{"compound": "CdHg₄S₅", "space_group": "Imm2, no. 44", "method": "r²SCAN", "cell volume per atom [Å³ per atom]": 25.9}
{"compound": "BaSrAsI", "space_group": "R3m, no. 160", "system": "+1.6% (112̄0) biaxial strain", "method": "MACE-MPA-0 (machine-learned potential)", "lowest ω_opt(Γ) (< 0 if imaginary) [cm^-1]": 39.56}
{"compound": "Al₂CS", "space_group": "P4̄m2, no. 115", "system": "under 3 GPa", "method": "GW (G0W0 from r²SCAN)", "calculated VBM–CBM gap [eV]": 1.43}
{"compound": "Ti2SSe2Te", "space_group": "P3m1", "method": "r²SCAN", "remark": "doubtful: it includes the strain energy of another functional's geometry", "formation enthalpy [eV per atom]": -1.23}
{"compound": "Ca₂CdSeO₆", "space_group": "R3̄, no. 148", "method": "PBEsol", "Hill shear modulus [GPa]": 41.03, "VRH Young's modulus [GPa]": 111.1, "VRH Poisson's ratio": 0.353, "polycrystalline longitudinal elastic wave velocity vl [km/s]": 5.960, "transverse sound velocity vt of the polycrystalline aggregate [km/s]": 2.838}
{"compound": "Ta₂TiCo₉", "space_group": "P3̄m1, no. 164", "system": "-1.5% (0001) biaxial strain", "method": "r²SCAN", "N(E) within ~0.4 eV of EF [states/eV per atom]": 0.866, "strain energy [meV per atom]": 9.796, "mean in-plane normal stress in the tension-positive convention [GPa]": -9.401}
{"compound": "In₂Al₂N₃As", "space_group": "Pm, no. 6", "system": "-2% (001) biaxial strain", "method": "r²SCAN", "longest Al–neighbour distance in the first coordination sphere [Å]": 1.980, "lattice strain Δd/d0 of the (001) planes [%]": 1.611}
{"compound": "HfZr₂Ru₃", "space_group": "P4/mmm, no. 123", "method": "HSE06", "cell volume per atom [Å³ per atom]": 17.0}
{"compound": "Rb₃LuBr₆", "space_group": "R3̄, no. 148", "method": "HSE06+BSE", "remark": "doubtful", "exciton binding energy (lowest direct state) [eV]": 1.287, "E_opt (first bright exciton) [eV]": 4.445, "BSE refractive index at 589 nm": 1.857}
{"compound": "Ga4GeSb2Se", "space_group": "I-42m", "method": "HSE06", "conduction-band effective mass [m_e]": 0.04}
{"compound": "Ge₂SnS₂Se", "space_group": "P3m1, no. 156", "method": "r²SCAN", "remark": "doubtful: it relaxed to a cell whose proportions differ from the given one's by over 8%", "lowest ω_opt(Γ) (< 0 if imaginary) [cm^-1]": 45.13, "direction-averaged optical dielectric constant": 16.63, "long-wavelength refractive index n∞ averaged over polarisation directions": 4.078}
{"compound": "ilmenite-type ZnSnO3", "space_group": "R-3", "method": "WC", "remark": "without LO-TO splitting", "highest phonon wavenumber at q = 0 (without LO–TO splitting) [cm^-1]": 604}
{"compound": "HfFeCoGa", "space_group": "F-43m", "method": "LDA", "remark": "without LO-TO splitting", "highest phonon wavenumber at q = 0 (without LO–TO splitting) [cm^-1]": 250}
{"compound": "MgGeO3", "space_group": "R32", "method": "HSE06", "remark": "doubtful", "orientationally averaged effective hole mass (harmonic average) [m_e]": 2.394}
{"compound": "V₆C₃N₂", "space_group": "C2/m, no. 12", "method": "WC", "N(E) within ~0.4 eV of EF [states/eV per atom]": 0.598}
{"compound": "Mo₄N₃", "space_group": "Cmmm, no. 65", "method": "r²SCAN", "cell volume per atom [Å³ per atom]": 10.9}